HSE run on RuCoCu2Al2 (space group Fmm2) finished: density of states within about 0.2 eV of the Fermi level = 0.196 states/eV per atom, spin polarisation near the Fermi level = -7.75 %, largest spin moment on one atom = 2.348 μB
r²SCAN run on PtCo₃Y₄ (space group P4/mmm, tetragonal) finished: density of states within about 0.2 eV of the Fermi level = 0.445 states/eV per atom, spin polarisation near the Fermi level = 22.96 %, largest spin moment on one atom = 1.517 μB
DFT-LDA run on TaSnTiTe₆ (space group P3m1, trigonal) finished: density of states within about 0.2 eV of the Fermi level = 0.656 states/eV per atom
r²SCAN+SOC run on Cd₃Pt (space group I4/mmm, tetragonal) finished: density of states within about 0.2 eV of the Fermi level = 0.280 states/eV per atom, mean Fermi velocity = 9.989 10⁵ m/s
r²SCAN+SOC run on Pt₂Nb₃Ti₃ (space group Pmm2, orthorhombic) finished: density of states within about 0.2 eV of the Fermi level = 0.620 states/eV per atom
r²SCAN run on Ag₃Rh₂ (space group R3̄m, rhombohedral), under 4 GPa pressure finished: density of states within about 0.2 eV of the Fermi level = 0.872 states/eV per atom
GGA-PBEsol run on Co₅Ti₃ (space group Cmmm, orthorhombic), +0.5% uniaxial strain parallel to [001] finished: density of states within about 0.2 eV of the Fermi level = 0.661 states/eV per atom, spin polarisation near the Fermi level = -16.17 %, largest spin moment on one atom = 0.426 μB, energy relative to the unstrained cell = 0.089 meV/atom, uniaxial stress, positive in tension = 1.021 GPa
DFT-LDA run on VZrMgSrO₆ (space group F4̄3m, cubic) finished: density of states within about 0.2 eV of the Fermi level = 0.327 states/eV per atom, spin polarisation near the Fermi level = 57.06 %, largest spin moment on one atom = 0.764 μB